DFT results

cubic Cs2TlBiF6 [Fm-3m, No. 225] by HSE06 => electronic permittivity 2.57, lowest optical vibration -72 cm⁻¹, top vibration frequency 451 cm⁻¹